hybrid DFT (HSE06) predicts that Rb2HgS2 (I4/mmm) has a theoretical band gap Eg of 3.04 eV.